Simulation summary

crystal & space group & case & experiment & method & remark & result \\
\hline
VCu$_5$Au$_6$ & Immm & - & - & DFT (r2SCAN) & - & 3d orbital population per V atom (occupied states) 3.9; V 3d-band center vs. E$_F$ (occupied states) -1.54 eV; 3d orbital population per Cu atom (occupied states) 9.8; Cu 3d-band center vs. E$_F$ (occupied states) -2.54 eV; 5d orbital population per Au atom (occupied states) 9.7; Au 5d-band center vs. E$_F$ (occupied states) -4.90 eV \\
BaPtWO$_6$ & P312 & - & - & r2SCAN shifted to the HSE06 gap & - & n(E ⊥ c) at 589 nm 2.33; refractive index at 589 nm for light polarized along c 2.07 \\
Pd$_5$Au$_5$Zn$_2$ & C2/m & - & - & DFT (r2SCAN) & - & Pd–Zn nearest-neighbor distance 2.67 Å; Au–Zn nearest-neighbor distance 2.73 Å; Pd–Au nearest-neighbor distance 2.74 Å; nearest-neighbour Pd–Pd distance 2.83 Å \\
Li$_4$RuIrO$_6$ & C2 & - & - & DFT (r2SCAN) & - & splitting between the top valence band and the next same-spin band 0.06 eV \\
SrCaMnGaO$_5$ & C2 & - & - & r2SCAN+U shifted to the HSE06 gap & - & long-wavelength refractive index 1.94; high-frequency dielectric constant ε$_∞$ 3.75; RI at 589 nm 1.99; zero-frequency electronic birefringence Δn(0) 0.105; birefringence at 589 nm 0.136; V-number 22 \\
Mg$_3$In$_2$ & R-3m & - & - & DFT (r2SCAN) & - & unscreened Drude ħω_p 7.95 eV; smallest eigenvalue of the unscreened plasma frequency tensor 7.04 eV; lowest bulk plasmon energy 11.29 eV; localized surface plasmon resonance quality factor −ε$_1$/ε$_2$ at 633 nm 1.6; solar absorptance α$_s$ (opaque) 15 %; light transmittance τ$_v$ of a 10 nm layer 16 % \\
Ag$_2$Ga$_2$Sn & C2/m & - & - & DFT (r2SCAN) & - & DOS at E$_F$ with SOC 0.30 per eV per atom \\
wollastonite-1A (CaSiO$_3$) & - & - & refractive index 1.61 (β, wollastonite), size of the birefringence 0.014 (wollastonite, single crystal, at 589 nm) & r2SCAN shifted to the HSE06 gap & - & long-wavelength refractive index 1.62; high-frequency dielectric constant ε$_∞$ 2.63; RI at 589 nm 1.63; zero-frequency electronic birefringence Δn(0) 0.011; birefringence at 589 nm 0.012; V-number 69 \\
Fe4CoIr5 & Pmmm & - & - & DFT (r2SCAN) & - & partial DOS of Fe 3d states at E$_F$ per eV and Fe atom 0.27; partial DOS of Co 3d states at E$_F$ per eV and Co atom 0.54; partial DOS of Ir 5d states at E$_F$ per eV and Ir atom 0.50 \\
WCoPt14 & P4/mmm & - & - & DFT (r2SCAN) & - & DOS at E$_F$ with SOC 0.95 per eV per atom; cohesive energy E$_c$ including the spin-orbit interaction 5.39 eV atom⁻¹ \\
Ta$_2$MnRh & P4/mmm & - & - & DFT (r2SCAN) & - & Ta–Rh nearest-neighbor distance 2.78 Å; Ta–Mn nearest-neighbor distance 2.80 Å \\
Ba$_2$SbO$_2$SBr & P2$_1$/m & - & - & r2SCAN+rVV10 & - & Sb–O nearest-neighbor distance 1.94 Å; Sb–S nearest-neighbor distance 2.44 Å; Ba–O nearest-neighbor distance 2.61 Å; Ba–Br nearest-neighbor distance 3.41 Å \\
Ti5NbIr6 & Immm & - & - & DFT (r2SCAN) & - & unscreened Drude ħω_p 3.65 eV; smallest eigenvalue of the unscreened plasma frequency tensor 3.42 eV; lowest bulk plasmon energy 13.29 eV; solar absorptance α$_s$ (opaque) 42 %; light transmittance τ$_v$ of a 10 nm layer 12 %; hyperbolic bandwidth 0.00 eV \\
Fe3Co3Ni2 & Immm & - & - & DFT (r2SCAN) & - & unscreened plasma frequency 6.30 eV; rms band velocity at the Fermi level 6.21 ×10⁵ m/s; resistivity–mean free path product (ρλ) 10.7 ×10⁻¹⁶ Ω m²; minimum unscreened plasma frequency 6.23 eV; ω$_p$,max 6.41 eV; best-axis ρλ 10.3 ×10⁻¹⁶ Ω m² \\
Y$_2$PtSi$_3$ & P6/mmm & - & - & DFT (r2SCAN) & - & E$_{form}$ -1.09 eV atom⁻¹ \\
Sr$_3$Pt$_4$Si$_2$ & C2/m & - & - & DFT (r2SCAN) & - & imaginary part of the interband dielectric function at 0.5 eV 69; imaginary part of the interband dielectric function at 0.75 eV 44; imaginary part of the interband dielectric function at 1 eV 26; imaginary part of the interband dielectric function at 1.25 eV 17; imaginary part of the interband dielectric function at 1.5 eV 13; imaginary part of the interband dielectric function at 2 eV 11 \\
YbIrIn$_5$ & P4/mmm & - & - & DFT (r2SCAN) & - & DOS at E$_F$ with SOC 0.49 per eV per atom \\
Cu$_2$Ag$_7$ & C2/m & - & - & DFT (r2SCAN) & - & unscreened Drude ħω_p 8.50 eV; smallest eigenvalue of the unscreened plasma frequency tensor 8.28 eV; localized surface plasmon resonance quality factor −ε$_1$/ε$_2$ at 633 nm 7.4; solar absorptance α$_s$ (opaque) 12 %; light transmittance τ$_v$ of a 10 nm layer 57 %; hyperbolic bandwidth 0.00 eV \\
NiIr$_3$B$_3$ & R-3 & - & - & DFT (r2SCAN) & - & CIELAB lightness L* 77; CIELAB a* 1; CIELAB b* (+ yellow, − blue) 6; CIE 1976 a,b chroma 6 \\
Ba2Zn(P3O9)2(O2)5 & C2/c & - & - & DFT (r2SCAN) & - & V$_{zz}$ at the Ba nucleus -9.13 ×10²¹ V/m²; EFG asymmetry parameter η at the Ba site 0.26; magnitude of the Ba quadrupole coupling constant 52.1 MHz; max. NQR freq. (Ba) 26.3 MHz; V$_{zz}$ at the Zn nucleus -19.4 ×10²¹ V/m²; EFG asymmetry parameter η at the Zn site 0.09 \\
La$_3$Mg$_4$Ga$_4$ & Immm & - & - & DFT (r2SCAN) & metallic, and in good metals electrons carry most of the heat & bulk-to-shear modulus ratio 1.31; longitudinal acoustic velocity 4.76 km s⁻¹; transverse acoustic velocity 2.93 km s⁻¹; mean sound speed 3.23 km s⁻¹; Debye temperature 333 K; lower limit of lattice thermal conductivity 0.71 W/(m K) \\
VRh$_2$Pt & Ama2 & - & - & DFT (r2SCAN) & - & 3d orbital population per V atom (occupied states) 3.8; V 3d-band center vs. E$_F$ (occupied states) -2.48 eV; 4d orbital population per Rh atom (occupied states) 8.2; Rh 4d-band center vs. E$_F$ (occupied states) -3.24 eV; 5d orbital population per Pt atom (occupied states) 8.8; Pt 5d-band center vs. E$_F$ (occupied states) -4.39 eV \\
SrFeRuO6 & P312 & - & - & r2SCAN+U shifted to the HSE06 gap & - & long-wavelength refractive index 2.56; high-frequency dielectric constant ε$_∞$ 6.54; RI at 589 nm 2.97; zero-frequency electronic birefringence Δn(0) 0.373; birefringence at 589 nm 0.561; photon energy at which the direct absorption coefficient reaches 1 μm⁻¹ 2.09 eV \\
C$_{18}$H$_{24}$CuN$_6$O$_{10}$ & P-1 & - & - & r2SCAN+rVV10 & - & μ_Cu 0.71 μ_B \\
Mg$_{14}$ZnNiO$_{16}$ & Pmmm & - & - & r2SCAN+U & - & Mg–O nearest-neighbor distance 2.08 Å; Ni–O nearest-neighbor distance 2.09 Å; Zn–O nearest-neighbor distance 2.10 Å \\
Ba$_2$CaBiO$_5$ & Cmc2$_1$ & - & - & DFT (r2SCAN) & - & cell volume per atom 17.5 Å³ per atom \\
Au3Sb2 & Ibam & - & - & DFT (r2SCAN) & - & mean atoms-in-molecules (AIM) basin volume for Au 22.4 Å3; mean atoms-in-molecules (AIM) basin volume for Sb 22.8 Å3 \\
Pb$_4$GaSb$_3$O$_{13}$ & R3m & - & - & DFT (r2SCAN) & - & Sb–O nearest-neighbor distance 1.95 Å; Ga–O nearest-neighbor distance 2.00 Å; Pb–O nearest-neighbor distance 2.27 Å \\
BiSnSbO$_6$ & P-31c & 119Sn Mössbauer spectrum & - & DFT (r2SCAN) & - & Sn isomer shift relative to CaSnO$_3$ or SnO$_2$ 0.16 mm/s; quadrupole splitting (QS) at the Sn site -0.49 mm/s; V$_{zz}$ at the Sn nucleus 5.94 ×10²¹ V/m²; EFG asymmetry parameter η at the Sn site 0.00 \\
WC-type NbN & - & - & - & DFT (r2SCAN) & - & DOS(E$_F$) 0.083 per eV per atom \\
Ca2Zn2Al & Immm & - & - & DFT (r2SCAN) & - & CIELAB lightness L* 86; CIELAB a* -2; CIELAB b* (+ yellow, − blue) 9; CIE 1976 a,b chroma 9 \\
C$_8$H$_5$F$_6$NO$_4$S$_2$ & Fdd2 & - & - & r2SCAN+rVV10 & - & electron effective mass for density of states calculations 11 m_0; effective conduction band density of states (300 K) 8.8e+20 cm⁻³; spacing of the two lowest CBs 0.00 eV; hole effective mass m$_p$* 3.7 m_0; m*$_{DOS}$,h 8.5 m_0; effective valence band density of states (300 K) 6.2e+20 cm⁻³ \\